Calculated properties

formula; symmetry; functional; nearest-neighbour bond length d(C–H) [Å]; distance between nearest carbon atoms [Å]; nearest-neighbour bond length d(C–S) [Å]
C₃₄H₂₈S₂; P1̄; r2SCAN+rVV10; 1.08; 1.38; 1.72